formula	symmetry	functional	surface energy [J m⁻²]
orthorhombic O3SnSr(120)	No. 62	DFT-r2SCAN	1.5